{"formula": "gaseous CH2I2⁻", "case": "doublet, in loosely held pieces, anion of: diiodomethane", "xc": "ωB97X-D3(BJ)", "lowest Hirshfeld spin population among the iodine atoms": 0.00, "maximum Hirshfeld Nα − Nβ on one I atom": 0.16}